Simulation summary

1. MgGa₂Se₄ (magnesium gallium selenide) in Pnnm: G0W0 from r²SCAN (with r²SCAN's spin-orbit coupling added) calculated direct bandgap Eg,dir (G0W0 with SOC) 2.83 eV, calculated G₀W₀+SOC gap difference Eg(direct) − Eg(fundamental) 0.00 eV
2. TiSn₃O₅ in Pmc2₁: G0W0 from r²SCAN (with r²SCAN's spin-orbit coupling added) calculated direct bandgap Eg,dir (G0W0 with SOC) 2.77 eV, calculated G₀W₀+SOC gap difference Eg(direct) − Eg(fundamental) 0.03 eV